Simulation summary

## rhombohedral Bi$_2$Se$_3$, oxygen replacing selenium, 6c site, 3-fold coordinated by bismuth, average site–Bi distance 2.85 Å
DD-RSH-CAM results
d$_{NN}$(O–Bi) at q = 0: 2.27 Å
displacement of O from the lattice site in charge state 0: 0.94 Å